Simulation summary

The Li–vacancy complex (Li_{Ga}–v_{O}) in monoclinic Ga2O3 (mean bond lengths 2.00 Å to the 6 O neighbours of the Ga site and 1.87 Å to the 3 Ga neighbours of the O site, net magnetization 1 μB at charge -1 and 0 μB at charge -2, metastable configuration of charge -1) was studied in DD-r2SCAN (remark: one charge is never the lowest (negative U); the host also self-traps holes; such values missed their lab check), where its photoluminescence linewidth at 0 K for recombination of a valence-band hole with the defect in charge state -2 equals 0.53 eV. Sc-doped InP (F-43m, 6.1×10²⁰ cm⁻³, 3.12% of In sites substituted) (neutral dopants in a periodic supercell, lattice constants fixed at the undoped r2SCAN+rVV10 values, without SOC) was studied in LAK on r2SCAN geometries (remark: not checked against measurements), where its average energy of the resonant Sc d level in the conduction band (VBM = 0) equals 2.48 eV, its lower edge of the resonant Sc d level in the CB with respect to the VBM equals 2.29 eV, its upper edge of the scandium d resonance in the conduction band with respect to the valence-band maximum equals 2.74 eV, its proportion of states occupied in the conduction-band Sc d level equals 0.0 % and its Sc character of the Sc d level in the conduction band equals 54 %. Within r2SCAN with semicore states, an O atom (bonded to 3 Ga at 1.88 to 1.96 Å) in amorphous indium gallium oxide with an atomic In:Ga ratio of 1:5 (pristine, quenched model 8) (remark: such values missed their lab check; a learned potential made the glass) is found to have a C_Q(¹⁷O) of 4.84 MHz. Within LAK with a full core hole on r2SCAN geometries, an O atom (neighbours Ga at 1.89 Å (which has 4 O), Ga at 1.90 Å (5 O), In at 2.18 Å (6 O)) in amorphous In-Ga-Zn oxide (In:Ga:Zn = 1:4:1) (defect-free, quenched sample 1, 1 eV broadening, energy scale calibrated to ZnO's measured peak) (remark: not checked against measurements; a learned potential made the glass) is found to have a X-ray absorption cross-section σ at O K-edge peak 1 of 3 of 1.33 Mb, a maximum cross-section σ_max of O K-edge absorption peak 2 of 3 of 0.81 Mb and an O K-edge XANES peak cross-section (peak 3 of 3) of 0.81 Mb.